Calculated properties

compound  system  method  Ti 3d share of the extra electron's orbital in the relaxed anion [%]  root-mean-square radius of the extra electron's orbital in the relaxed anion [Å]
gaseous Ti(NHMe)(NMe2)3  name: tris(dimethylamido)(methylamido)titanium  ωB97M-V//ωB97X-D3(BJ)  92  1.2